Computed values

Within r2SCAN+rVV10, AlBS3 (Cmc21, orthorhombic) is found to have a minimum B–S interatomic distance of 1.88 angstrom and a minimum Al–S interatomic distance of 2.30 angstrom.
Sc6Ru5In (Immm, orthorhombic) was studied in DFT (r2SCAN), where its minimum Sc–Ru interatomic distance equals 2.73 angstrom and its minimum Sc–In interatomic distance equals 2.91 angstrom.
BaSrH3Br (P3m1, trigonal) was studied in DFT (r2SCAN), where its minimum Sr–H interatomic distance equals 2.44 angstrom, its minimum Ba–H interatomic distance equals 2.53 angstrom, its minimum H–H interatomic distance equals 2.69 angstrom and its minimum Sr–Br interatomic distance equals 3.32 angstrom.
ScNb2Ge2 (P4/mbm) was studied in DFT (r2SCAN), where its minimum Ge–Ge interatomic distance equals 2.61 angstrom, its minimum Nb–Ge interatomic distance equals 2.68 angstrom and its minimum Sc–Ge interatomic distance equals 2.74 angstrom.
La2PdSn2 (C2/m) was studied in DFT (r2SCAN), where its minimum Pd–Sn interatomic distance equals 2.74 angstrom and its minimum La–Sn interatomic distance equals 3.30 angstrom.
K3NaTh2Te6 (C2/m) was studied in r2SCAN+rVV10, where its minimum Th–Te interatomic distance equals 2.97 angstrom, its minimum Na–Te interatomic distance equals 3.25 angstrom and its minimum K–Te interatomic distance equals 3.44 angstrom.
Within r2SCAN+U, Ni3VSb2(PO4)6 (R3, rhombohedral) is found to have a minimum P–O interatomic distance of 1.48 angstrom, a minimum V–O interatomic distance of 1.83 angstrom, a minimum Ni–O interatomic distance of 1.91 angstrom and a minimum Sb–O interatomic distance of 2.03 angstrom.
Within r2SCAN+rVV10, Cs3YSb2 (Ibam) is found to have a minimum Y–Sb interatomic distance of 3.04 angstrom and a minimum Cs–Sb interatomic distance of 3.81 angstrom.
MnCr2VTe6 (R3) was studied in r2SCAN+rVV10, where its minimum V–Te interatomic distance equals 2.70 angstrom, its minimum Cr–Te interatomic distance equals 2.72 angstrom and its minimum Mn–Te interatomic distance equals 2.73 angstrom.
Li2Ga2Se3S (C2) was studied in DFT (r2SCAN), where its minimum Ga–S interatomic distance equals 2.30 angstrom, its minimum Ga–Se interatomic distance equals 2.41 angstrom and its minimum Li–S interatomic distance equals 2.44 angstrom.
Within r2SCAN+rVV10, PbBiS2F (P4/nmm, tetragonal) is found to have a minimum Bi–S interatomic distance of 2.49 angstrom and a minimum Pb–F interatomic distance of 2.53 angstrom.
CaLaAgSe3 (P21/m, monoclinic) was studied in r2SCAN+rVV10, where its minimum Ag–Se interatomic distance equals 2.66 angstrom, its minimum La–Se interatomic distance equals 2.99 angstrom and its minimum Ca–Se interatomic distance equals 3.03 angstrom.
LiMn(HPO4)2 (P21212, orthorhombic) was studied in r2SCAN+U, where its minimum H–O interatomic distance equals 1.01 angstrom, its minimum P–O interatomic distance equals 1.53 angstrom, its minimum Mn–O interatomic distance equals 1.91 angstrom and its minimum Li–O interatomic distance equals 2.01 angstrom.
RaGe6N8 (Imm2, orthorhombic) was studied in DFT (r2SCAN), where its minimum Ge–N interatomic distance equals 1.79 angstrom and its minimum Ra–N interatomic distance equals 2.87 angstrom.
CaLa2Se4 (Cmcm, orthorhombic) was studied in r2SCAN+rVV10, where its minimum Ca–Se interatomic distance equals 2.90 angstrom and its minimum La–Se interatomic distance equals 2.92 angstrom.
Within DFT (r2SCAN), Ba8Pd4Pt (R-3m, rhombohedral) is found to have a minimum Ba–Pd interatomic distance of 3.15 angstrom and a minimum Ba–Pt interatomic distance of 3.20 angstrom.